## Ca2Al2Se5 [P-3m1]
r2SCAN+rVV10 results
B/G: 1.88
longitudinal speed of sound: 4.10 km s⁻¹
transverse speed of sound: 2.29 km s⁻¹
average sound speed v_avg: 2.55 km s⁻¹
θD: 257 K
κ_min: 0.55 W/(m·K)

## Sc4Co2CuGa [No. 166]
DFT (r2SCAN) results
remark: metallic, and in good metals electrons carry most of the heat
B/G: 1.66
longitudinal speed of sound: 5.64 km s⁻¹
transverse speed of sound: 3.26 km s⁻¹
average sound speed v_avg: 3.62 km s⁻¹
θD: 420 K
κ_min: 1.0 W/(m·K)

## LiAuCl4 [C2/c]
DFT (r2SCAN) results
B/G: 1.69
longitudinal speed of sound: 2.19 km s⁻¹
transverse speed of sound: 1.26 km s⁻¹
average sound speed v_avg: 1.40 km s⁻¹
θD: 142 K
κ_min: 0.30 W/(m·K)

## SnGeSe4 [P-42c]
r2SCAN+rVV10 results
B/G: 2.26
longitudinal speed of sound: 2.92 km s⁻¹
transverse speed of sound: 1.54 km s⁻¹
average sound speed v_avg: 1.73 km s⁻¹
θD: 168 K
κ_min: 0.36 W/(m·K)